Simulation summary

* Mg$_{2}$PtO$_{4}$ (space group Imma): r²SCAN (remark: without LO-TO splitting) highest phonon wavenumber at q = 0 (without LO–TO splitting) 650 cm^-1
* ordered ZnSe$_{0.5}$Te$_{0.5}$ (space group R3m): r2SCAN+rVV10 (remark: without LO-TO splitting) highest phonon wavenumber at q = 0 (without LO–TO splitting) 238 cm^-1
* InAu$_{2}$Sb (space group R$\bar{3}$m): DFT-LDA (remark: doubtful: it relaxed to a cell whose proportions differ from the given one's by over 8%; without LO-TO splitting) highest phonon wavenumber at q = 0 (without LO–TO splitting) 145 cm^-1
* Sb$_{2}$Ga$_{2}$S$_{5}$Se (space group C2): SevenNet-l3i5 (machine-learned potential) (remark: without LO-TO splitting) highest phonon wavenumber at q = 0 (without LO–TO splitting) 359 cm^-1
* LaAgGa6 (space group P4/mmm): PET-OMAD-S (machine-learned potential) (remark: without LO-TO splitting) highest phonon wavenumber at q = 0 (without LO–TO splitting) 244 cm^-1
* Cu$_{2}$Hg$_{2}$In$_{2}$TeS$_{5}$ (space group P1): GGA-PBEsol (remark: without LO-TO splitting) highest phonon wavenumber at q = 0 (without LO–TO splitting) 314 cm^-1
* TiVPd$_{2}$Si$_{4}$ (space group P4/mmm): GGA-PBEsol (remark: without LO-TO splitting) highest phonon wavenumber at q = 0 (without LO–TO splitting) 352 cm^-1
* Ca$_{2}$ZnO$_{3}$ (space group Pnma): r²SCAN (remark: without LO-TO splitting) highest phonon wavenumber at q = 0 (without LO–TO splitting) 575 cm^-1